Computed values

Q: What does DFT (r2SCAN) give for α-pentatantalum trisilicide (No. 140)?
A: The shear modulus is 124 GPa and the Young's modulus is 315 GPa.

Q: What does DFT (r2SCAN) give for tetragonal MnTa4W (No. 123)?
A: The volume is 16.4 Å³/atom.

Task: estimate the DFT (r2SCAN) result for tetragonal GaNi6Ta (No. 123).
Answer: shear modulus 108 GPa and Young's modulus 278 GPa

Q: What does the study of a defect in HSE06 (with r2SCAN+rVV10's lattice and size correction) give for substitutional Ru on the Mo site in trigonal molybdenum sulfide selenide (MoSeS) (No. 164)?
A: The defect's donor level by HSE06, below the conduction-band bottom is 1.05 eV, the defect's acceptor level by HSE06, above the valence-band top is 1.10 eV and the defect's deepest level by HSE06, from the nearer band edge is 0.26 eV.

Task: estimate the r2SCAN+U (on a learned potential's structures, which DFT didn't relax again where its forces were small, with any size correction from that potential's own relaxations) result for double perovskite Ba2CoMoO6 (remark: here with no correction for the supercell's size).
Answer: migration barrier for interstitial Cu along the easiest path 0.149 eV

Q: What does DFT (r2SCAN) give for Pr3Ir4Si4 (Immm)?
A: The density is 10.25 g/cm³, the energy above competing phases is 22 meV/atom and the states at Fermi level is 0.54 per eV per atom.

Q: What does DFT (r2SCAN) give for monoclinic Hf5O2 (No. 15)?
A: The adsorption energy of H by r2SCAN is -1.18 eV.

Task: estimate the r2SCAN+rVV10, against HSE06's band edges result for substitutional K on the Pb site in monoclinic Br6PbPt (No. 15).
Answer: defect's acceptor level, above the valence-band top 0.75 eV and defect's deepest level, from the nearer band edge 0.75 eV

Task: estimate the hybrid DFT (HSE06) result for orthorhombic AlErGeO5 (No. 55) (remark: 4f levels left out).
Answer: calculated band gap 5.93 eV

Task: estimate the r2SCAN+rVV10 result for rhombohedral AsGe3LiTe5 (11-20) (No. 160) (remark: a learned potential puts a cut that couldn't be used 0.07 J/m² lower).
Answer: semilocal electron affinity 4.18 eV and semilocal ionisation energy 4.57 eV

Q: What does an estimate of Ce³⁺'s light (r2SCAN+U ΔSCF and a learned potential's force constants, scaled to measurement) give for Sr2YSbO6 (P21/c)?
A: The estimated energy of Ce³⁺'s 5d-4f emission is 2.59 eV.

Q: What does DFT (r2SCAN) give for the (11-20) surface of Ti2VMo2 (R-3m)?
A: The adsorption energy of whole H2O in r2SCAN is -0.97 eV.